DFT results

Compound, Symmetry, Functional, Remark, "Energy of mixing ΔE_mix (reference states: PtSeTe and GeSeTe, both in space group P21/m) [meV per atom]"
triclinic PtGeSe2Te2, P-1, r2SCAN-L, doubtful: it includes the strain energy of another functional's geometry, 19.54
monoclinic Pt3GeSe4Te4, Cm, r2SCAN-L, doubtful: it includes the strain energy of another functional's geometry, -2.202